First-principles data

r2SCAN meta-GGA run on FeB-type MnB (space group Pnma) finished: density = 6.56 g/cm³, energy above competing phases = -81 meV/atom, cohesive energy = 5.18 eV/atom, states at Fermi level = 0.19 per eV per atom [experimental value: density = 6.45 g/cm³ (orthorhombic, 298 K)]
r2SCAN meta-GGA run on CdTi₂C (space group P6₃/mmc) finished: density = 6.13 g/cm³, energy above competing phases = 14 meV/atom, cohesive energy = 5.14 eV/atom, states at Fermi level = 0.46 per eV per atom
r2SCAN meta-GGA run on tetragonal SrSnO3 (space group I4/mcm) finished: density = 6.38 g/cm³, energy above competing phases = 7 meV/atom, cohesive energy = 5.19 eV/atom [experimental value: SrSnO3 (perovskite, Pnma): density = 6.434 g/cm³ (from unit-cell volume)]
r2SCAN+rVV10 run on Ge₄Se₃S (space group P1̄) finished: density = 5.04 g/cm³, energy above competing phases = 31 meV/atom, cohesive energy = 3.65 eV/atom
r2SCAN meta-GGA run on Re2Co3Al (space group Cmmm) finished: density = 12.95 g/cm³, energy above competing phases = 124 meV/atom, cohesive energy = 5.47 eV/atom, states at Fermi level = 0.43 per eV per atom
r2SCAN meta-GGA run on RuSrO₄ (space group I4₁/a) finished: density = 4.80 g/cm³, energy above competing phases = -2 meV/atom, cohesive energy = 5.05 eV/atom
r2SCAN+rVV10 run on defect chalcopyrite zinc gallium telluride finished: density = 5.64 g/cm³, energy above competing phases = -17 meV/atom, cohesive energy = 2.98 eV/atom [experimental value: density = 5.67 g/cm³ (defect chalcopyrite, structure type marked uncertain)]
r2SCAN meta-GGA run on Co₄ZrHfB₄ (space group P4/mmm) finished: density = 9.01 g/cm³, energy above competing phases = 19 meV/atom, cohesive energy = 6.19 eV/atom, states at Fermi level = 0.32 per eV per atom
r2SCAN+U run on zircon-type hafnium orthosilicate finished: density = 6.95 g/cm³, energy above competing phases = -40 meV/atom [experimental value: density = 7 g/cm³ (tetragonal, 298 K)]
r2SCAN+rVV10 run on NbCsSBr₄ (space group C2) finished: density = 4.25 g/cm³, energy above competing phases = 27 meV/atom, cohesive energy = 3.72 eV/atom
r2SCAN meta-GGA run on rhombohedral indium(III) oxide finished: density = 7.23 g/cm³, energy above competing phases = 21 meV/atom, cohesive energy = 4.49 eV/atom [experimental value: density = 7.31 g/cm³ (rhombohedral); In2O3 (Ia-3): cohesive energy = 4.46 eV per atom (heats of formation)]
r2SCAN meta-GGA run on Ta₂AgLaO₇ (space group I4̄m2) finished: density = 7.37 g/cm³, energy above competing phases = 57 meV/atom, cohesive energy = 6.76 eV/atom